Calculated properties

formula  symmetry  method  volume per atom [Å³/atom]
Cl6GaGeRb  P312  PBEsol  30
Al2Pt2RhRu  P-4m2  optB86b-vdW  17